Simulation summary

Cr2AlNbSe6 (R3, No. 146), -0.75% biaxial strain in the (0001) plane / HSE06 hybrid DFT / net magnetic moment μ 0.40 Bohr magnetons per atom
BaCaV2O6 (P-6m2, No. 187) / DFT-LDA / net magnetic moment μ 0.04 Bohr magnetons per atom
Ca5Co17Ge6Si2 (Amm2, No. 38) / DFT (PBE) / net magnetic moment μ 0.39 Bohr magnetons per atom
Mn3Fe3Ni4 (P4/mmm) / DFT (PBEsol) (remark: doubtful) / net magnetic moment μ 0.95 Bohr magnetons per atom
Mn3PtO (P-4m2, No. 115) / DFT (PBEsol) / net magnetic moment μ 0.00 Bohr magnetons per atom
ReSeTe (P-6m2, No. 187) / DFT (PBEsol) / net magnetic moment μ 0.00 Bohr magnetons per atom
CoPS3, 2D form / DFT (PBEsol) / net magnetic moment μ 0.04 Bohr magnetons per atom
rutile VO2 (P42/mnm) / DFT-LDA / net magnetic moment μ 0.31 Bohr magnetons per atom
β-Co / r2SCAN meta-GGA / net magnetic moment μ 1.82 Bohr magnetons per atom; vs experiment: saturation moment per atom = 1.7 μB (fcc, approximate value)
MnSiS3, 2D form / DFT (PBE) / net magnetic moment μ 0.48 Bohr magnetons per atom
PdCo2RuGe2 (P-6m2, No. 187) / DFT (PBE) (remark: doubtful) / net magnetic moment μ 0.40 Bohr magnetons per atom
BiNiO3 (R3c, No. 161), +1.5% biaxial strain in the (11-20) plane / DFT (PBE) / net magnetic moment μ 0.17 Bohr magnetons per atom
CaMnSSe (Cm, No. 8), +1.6% uniaxial strain along [100] / AM05 / net magnetic moment μ 0.00 Bohr magnetons per atom
KTl2MnF6 (P-1, No. 2) / r2SCAN meta-GGA / net magnetic moment μ 0.40 Bohr magnetons per atom
CdMnSSe (Cm), -1.5% biaxial strain in the (001) plane, other dimensions held / optB88-vdW / net magnetic moment μ 1.25 Bohr magnetons per atom
ZnMnO3 (R-3, No. 148) / r2SCAN meta-GGA / net magnetic moment μ 0.60 Bohr magnetons per atom
BaLaFe2O6 (Fm-3m, No. 225), spins ferromagnetic / RPBE / net magnetic moment μ 0.71 Bohr magnetons per atom
VRh2Sn (I4/mmm), +0.5% biaxial strain in the (001) plane / DFT (PBEsol) / net magnetic moment μ 0.30 Bohr magnetons per atom
FeNiB2 (Amm2, No. 38), -2% uniaxial strain along [010] / r2SCAN meta-GGA / net magnetic moment μ 0.34 Bohr magnetons per atom
Ce4Se3O4 (Amm2, No. 38), on the lattice of La4Se3O4 / DFT (PBEsol) / net magnetic moment μ 0.36 Bohr magnetons per atom
CoPd (P-6m2), -1.5% uniaxial strain along [0001] / r2SCAN meta-GGA / net magnetic moment μ 1.15 Bohr magnetons per atom; vs experiment: unstrained CoPd (Fm-3m): saturation moment per atom = 1.16 μB (extrapolated to 0 K and infinite field, magnetic induction)
SrRu2FeSn6 (Cmcm, No. 63) / DFT (PBE) / net magnetic moment μ 0.12 Bohr magnetons per atom
Mn2Fe3PdNi4 (P4mm), +1% uniaxial strain along [110] / DFT (PBE) / net magnetic moment μ 1.85 Bohr magnetons per atom
PbLaFe2O6 (R32, No. 155) / PBEsol+U / net magnetic moment μ 0.90 Bohr magnetons per atom
Fe2WMoO8 (P2), +0.8% biaxial strain in the (010) plane / DFT (PBE) / net magnetic moment μ 0.67 Bohr magnetons per atom
NiO, 2D form / DFT (PBE) / net magnetic moment μ 0.61 Bohr magnetons per atom
ZrV (Cmmm) / DFT-LDA (remark: doubtful) / net magnetic moment μ 0.00 Bohr magnetons per atom
Cu2NiSe3 (P-6m2, No. 187), at 1.5 GPa / DFT (PBE) (remark: doubtful) / net magnetic moment μ 0.10 Bohr magnetons per atom
MnFeCo3Pt3 (R-3m, No. 166) / WC / net magnetic moment μ 1.46 Bohr magnetons per atom
KVSe2 (R3m, No. 160) / DFT (PBE) / net magnetic moment μ 0.50 Bohr magnetons per atom
Co3Ag (Pmmm, No. 47) / r2SCAN meta-GGA / net magnetic moment μ 1.41 Bohr magnetons per atom
MnTi2SnO6 (R3), +1% biaxial strain in the (0001) plane / DFT (PBE) / net magnetic moment μ 0.50 Bohr magnetons per atom